Calculated properties

rVV10 predicts that W2ReS3Se3 [Cm] has a formation energy per atom of -0.51 eV per atom.
DFT (r2SCAN) predicts that a two-dimensional crystal of Nb2Mo3Se10 [Cm] (thickness 1 layer) (remark: doubtful: it includes the strain energy of another functional's geometry) has a formation energy per atom of -0.83 eV per atom.
DFT (LDA) predicts that NiPt2AgCu4 [Pmm2] (remark: doubtful: it includes the strain energy of another functional's geometry) has a formation energy per atom of 0.02 eV per atom.
DFT (LDA) gives MoCr [Pm-3m] (remark: doubtful: it includes the strain energy of another functional's geometry) a formation energy per atom of 0.08 eV per atom.
DFT-PBEsol gives Y4Sb2PBi [P4/mmm] a formation energy per atom of -1.19 eV per atom.
rev-vdW-DF2 gives GeSc2Te4 [R3m] a formation energy per atom of -0.87 eV per atom.
r2SCAN+rVV10 predicts that InAlGaSe3 [Cm] (remark: doubtful: it includes the strain energy of another functional's geometry) has a formation energy per atom of -0.68 eV per atom.
vdW-DF2 gives BaAgCrTe3 [P21/m] (remark: doubtful: it includes the strain energy of another functional's geometry) a formation energy per atom of -0.55 eV per atom.